Task: estimate the PBE+D3(BJ) result for a sheet of Cd2I3Cl (R-3m) (1 layer).
Answer: ionisation energy 6.29 eV

Task: estimate the GGA-PBE result for Si5 Sn1(11$\bar{2}$0) (P3m1) (4.0 Å film, hydrogen-capped).
Answer: ionisation energy 5.11 eV

Task: estimate the r²SCAN+rVV10 result for an atomically thin sheet of S3 Se1 Sn2 (Pm) (3 layers) (remark: doubtful).
Answer: ionisation energy 6.33 eV

Task: estimate the GGA-PBE result for B1 C5 Li1(0 1 0) (Amm2) (11.5 Å film).
Answer: ionisation energy 5.22 eV